DFT results

Calculations on Te substituting for Sb (site 3 of 3) in In2Al4As3Sb3 (P3m1) (1 in 12) with MACE-MPA-0+D3(BJ) (machine-learned potential) yield a substitutional energy of -0.5 eV.
With DFT-PBEsol, we obtain for Ti8Nb2C7N (Cc) (far pair) a density of states within about 0.4 eV of the Fermi energy of 0.377 states/eV per atom and a defect–defect interaction energy (negative if attractive) of -0.016 eV.
With DFT (r2SCAN), we obtain for a ruthenium dopant on a rhodium site (4-fold site) in lanthanum rhodium platinum phosphide (La2Rh3PtP4) (C222, no. 21) (on 1 of 9 sublattice sites) a density of states within about 0.4 eV of the Fermi energy of 0.436 states/eV per atom.
Calculations on a neutral calcium-on-yttrium antisite defect in barium calcium yttrium telluride (Ba2CaYTe4) (P2/m, no. 10) (supercell of 32 atoms) with AM05 yield a density of states within about 0.4 eV of the Fermi energy of 0.276 states/eV per atom.
With r²SCAN+rVV10, we obtain for Al1 Ge1 Te3 (Cmc21, no. 36) a density of states within about 0.2 eV of the Fermi energy of 0.434 states/eV per atom.
Calculations on the intermetallic BaPt2In (11-20) surface (P63/mmc, no. 194) (11.6 Å thick layer) with optB88-vdW (remark: doubtful: it includes the strain energy of another functional's geometry) yield a specific surface energy of 1.0 J m⁻².
With hybrid DFT (HSE06), we obtain for the C1 Hf2 Sb1 (11-20) surface (P63/mmc, no. 194) (5.1 Å thick layer) a density of states within about 0.2 eV of the Fermi energy of 0.338 states/eV per atom.
With DFT (r2SCAN), we obtain for Rb3Na6SbAs2O12 (I222) an average distance between As and its 4 nearest neighbours of 1.710 Å.
Calculations on Ga substituting for Zn (site 2 of 2) in HgZnTe2 (P2) (1 in 6) with hybrid DFT (HSE06) yield a computed widest DOS gap near the Fermi level EF of 0.611 eV and a computed energy of the lowest unoccupied state relative to the highest occupied state of 0.000 eV.
Calculations on the (0001) surface of RuRh (P-3m1) (17.1 Å film) with r²SCAN+SOC yield a density of states within about 0.2 eV of the Fermi energy of 1.036 states/eV per atom.
Calculations on the intermetallic NbNi2Zn3 (101) surface (P4/mmm, no. 123) (10.9 Å thick layer) with r²SCAN-L yield a density of states within about 0.2 eV of the Fermi energy of 0.676 states/eV per atom.
Calculations on samarium bismuth oxide (Sm2BiO2) (I4/mmm, no. 139) with DFT (r2SCAN) yield a density of states within about 0.2 eV of the Fermi energy of 1.189 states/eV per atom, a spin polarization near the Fermi level of 89.94 % and a largest on-site spin moment of 4.986 Bohr magnetons.
With mBEEF, we obtain for Ti3CAs (Cmcm) a density of states within about 0.4 eV of the Fermi energy of 0.479 states/eV per atom.
With hybrid DFT (HSE06), we obtain for the As3 Ba2 La4 N2 (101) surface (I4/mmm, no. 139) (14.3 Å thick layer) a workfunction of 1.6 eV.
With hybrid DFT (HSE06), we obtain for scandium zirconium nitride (ScZrN2) (R-3m, no. 166) a density of states within about 0.2 eV of the Fermi energy of 0.207 states/eV per atom and an average Fermi velocity of 9.277 10⁵ m/s.
Calculations on a neutral Ag vacancy in Ag2PO4 (I4/mmm) (28-atom cell) with mBEEF yield a density of states within about 0.4 eV of the Fermi energy of 0.394 states/eV per atom.
With hybrid DFT (HSE06), we obtain for the MoSi2-type Au2Al (100) surface (8.3 Å thick layer) a density of states within about 0.2 eV of the Fermi energy of 0.262 states/eV per atom.
Calculations on an ultrathin sheet of S4 Sn1 Te1 (C2/m, no. 12) (layer count 3) with r²SCAN+D3(BJ)-ATM+SOC yield a hole eff. mass (directional harmonic avg.) of 0.504 m_e.
With hybrid DFT (HSE06), we obtain for a neutral gold monovacancy (11-fold site) in intermetallic Au4AgCu2 (Pbam, no. 55) (relative to the pure elements, supercell of 28 atoms) (remark: doubtful: it includes the strain energy of another functional's geometry) a ΔEf of 0.9 eV.
With hybrid DFT (HSE06), we obtain for a (110)-oriented film of intermetallic WNi2 (film thickness ~11 Å, {111}-oriented with respect to the parent cubic axes, Pd in place of the outermost Ni) a computed bandgap of 0.0 eV.
With DFT-PBEsol, we obtain for intermetallic Ni2AuCuPb4 (P2/m, no. 10) a volume of 20 Å3/atom.
With v2-sregTM, we obtain for titanium niobium tungsten nitride (TiNbW4N6) (Pmm2, no. 25) a density of states within about 0.4 eV of the Fermi energy of 0.426 states/eV per atom.
With HISS, we obtain for the neutral hydrogen interstitial in strontium zinc aluminum silicide (Sr2Zn3Al4Si) (P-4m2, no. 115) (supercell of 30 atoms) a density of states within about 0.4 eV of the Fermi energy of 0.246 states/eV per atom.
With hybrid DFT (HSE06), we obtain for a neutral nickel monovacancy in intermetallic Fe2PtNi (I4/mmm, no. 139) (relative to the pure elements, supercell of 32 atoms) (remark: doubtful: it includes the strain energy of another functional's geometry) a ΔEf of 1.7 eV.
With HSEsol, we obtain for the (11-20) surface plane of cesium silver tin chloride (CsAgSnCl6) (P312, no. 149) (13.6 Å thick layer) an ionization energy of 7.5 eV.
Calculations on the intermetallic Ir3Pt (110) surface (P4/mmm, no. 123) (3.8 Å thick layer) with PET-MAD-S 1.6 (machine-learned potential) yield a specific surface energy of 2.7 J m⁻².
With hybrid DFT (HSE06), we obtain for Hf substituting for Ta (site 1 of 2) in TaIr (Pmma) (1 in 12) a substitutional energy of -0.3 eV.
Calculations on the (11-20) surface of CdInAsS (R3m) (8.5 Å film) with DFT (r2SCAN) yield a computed bandgap of 1.7 eV.
Calculations on a (100)-oriented film of yttrium telluride (YTe2) (thickness ≈ 11 Å, Se substituted for the outermost Te) with DFT (LDA) yield a workfunction of 5.9 eV.
Calculations on the intermetallic SrMgAu (010) surface (Pnma, no. 62) (4.5 Å thick layer) with DFT (r2SCAN) yield a density of states within about 0.2 eV of the Fermi energy of 0.587 states/eV per atom.
With DFT-PBEsol, we obtain for a platinum dopant on a palladium site in intermetallic ZrPdIn5 (P4/mmm, no. 123) (on 1 of 4 sublattice sites) a density of states within about 0.4 eV of the Fermi energy of 0.474 states/eV per atom.
Calculations on the (010) surface plane of barium copper hafnium selenide (BaCu2HfSe4) (I222, no. 23) (11.5 Å thick layer) with hybrid DFT (HSE06) yield a specific surface energy of 0.1 J m⁻².